[HSE12] B2 TiRu (No. 221), Au_Ru defect, 1 of 16 replaced: electronic DOS in a window of about ±0.4 eV centered on the Fermi energy = 0.262 states/eV per atom
[PBEsol] Pd3SbO8 (R-3m): electronic DOS in a window of about ±0.4 eV centered on the Fermi energy = 0.512 states/eV per atom
[r2SCAN] Zr5RuSb3 (No. 193): electronic DOS in a window of about ±0.4 eV centered on the Fermi energy = 0.736 states/eV per atom
[r2SCAN] Co3Al3Si4 (No. 229): electronic DOS in a window of about ±0.4 eV centered on the Fermi energy = 0.273 states/eV per atom
[HSE06] Li8Pb3 (C2/m), Ge substituting for Pb (14-fold site), 1 in 9: electronic DOS in a window of about ±0.4 eV centered on the Fermi energy = 0.191 states/eV per atom
[PBEsol] Mg4CuIn (No. 15): electronic DOS in a window of about ±0.4 eV centered on the Fermi energy = 0.380 states/eV per atom
[TM] Be17Ta2 (R-3m), neutral Ta vacancy, 38-atom cell: electronic DOS in a window of about ±0.4 eV centered on the Fermi energy = 0.180 states/eV per atom
[LDA] UPS (P4/nmm), neutral P-on-S antisite, 24-atom cell: electronic DOS in a window of about ±0.4 eV centered on the Fermi energy = 1.706 states/eV per atom, spin polarization P close to the Fermi level = 50.65 %, net μ_spin per cell = 13.81 μ_B, largest local spin magnetic moment μ_spin = 1.537 μ_B
[GFN1-xTB (tight binding)] NiAs-type titanium monoselenide, I_Se defect, 1 of 18 replaced: electronic DOS in a window of about ±0.4 eV centered on the Fermi energy = 3.800 states/eV per atom
[PBEsol] CaCuF5 (No. 15) (remark: not the ground state; doubtful: the moment doesn't fit the electron count, so bands are partly filled on this k-mesh): electronic DOS in a window of about ±0.4 eV centered on the Fermi energy = 0.294 states/eV per atom, spin polarization P close to the Fermi level = 51.27 %, largest local spin magnetic moment μ_spin = 0.697 μ_B
[r2SCAN] sudovikovite (platinum diselenide), Ge_Pt defect, 1 of 9 replaced: electronic DOS in a window of about ±0.4 eV centered on the Fermi energy = 0.135 states/eV per atom
[r²SCAN+SOC] Mo4C3 (R3m), neutral Mo vacancy (site 2 of 4), 28-atom cell (remark: doubtful: the average over energy may be far from the value at the Fermi level itself, and can even change the other way): electronic DOS in a window of about ±0.4 eV centered on the Fermi energy = 0.447 states/eV per atom
[r2SCAN] ZnInSn (No. 216): electronic DOS in a window of about ±0.4 eV centered on the Fermi energy = 0.414 states/eV per atom
[HSE06] Ba2Au4ZnGe3 (No. 115): electronic DOS in a window of about ±0.4 eV centered on the Fermi energy = 0.352 states/eV per atom, VRH shear modulus G = 30.03 GPa, Hill-averaged Young's modulus = 78.52 GPa, elastic stiffness constant C11 = 118.0 GPa, elastic stiffness constant C12 = 27.41 GPa, elastic stiffness constant C13 = 54.95 GPa
[HISS] NbV4Pt5 (No. 123), Au_Pt defect (site 3 of 3), with 20% gold: electronic DOS in a window of about ±0.4 eV centered on the Fermi energy = 0.452 states/eV per atom
[HSE06] Cs5Hg19 (No. 87), In_Hg defect (4-fold site), 1 of 19 replaced: electronic DOS in a window of about ±0.4 eV centered on the Fermi energy = 0.385 states/eV per atom
[r²SCAN-L] MoSn2 (No. 140), Ge_Sn defect, 1 of 16 replaced: electronic DOS in a window of about ±0.4 eV centered on the Fermi energy = 0.471 states/eV per atom
[LDA] Ge5Si7C4 (No. 1), neutral v_Ge defect (site 1 of 5), calculated in a cell of 32 atoms: electronic DOS in a window of about ±0.4 eV centered on the Fermi energy = 0.175 states/eV per atom
[HSE06] NbPd6Cu (No. 123), neutral Cu_Nb defect, calculated in a cell of 32 atoms: electronic DOS in a window of about ±0.4 eV centered on the Fermi energy = 0.615 states/eV per atom
[HSEsol] Yb9Si13Ge2 (No. 8), middle pair (remark: doubtful): electronic DOS in a window of about ±0.4 eV centered on the Fermi energy = 0.381 states/eV per atom
[PBEsol] Au2In6Sn (P-3m1), neutral Sn vacancy, 36-atom cell: electronic DOS in a window of about ±0.4 eV centered on the Fermi energy = 0.390 states/eV per atom
[HSE06] Ca2PtAu (Fm-3m), Zr substituting for Ca, 1 in 16: electronic DOS in a window of about ±0.4 eV centered on the Fermi energy = 0.416 states/eV per atom
[r2SCAN] Pd4CuIn (No. 12), Pt_Pd defect (next to 2 Cu, 3 In and 7 Pd), 1 of 24 replaced: electronic DOS in a window of about ±0.4 eV centered on the Fermi energy = 0.491 states/eV per atom
[HSE06] CaIr4Zn8 (I4/mmm), Au substituting for Ir, 25% Au: electronic DOS in a window of about ±0.4 eV centered on the Fermi energy = 0.265 states/eV per atom